SnO₂ (Ama2); PBEsol (remark: doubtful: two programs disagree under PBEsol); calculated energy band gap: 2.30 eV [expt.: SnO2 (P42/mnm): band gap = 3.6 eV (bulk)]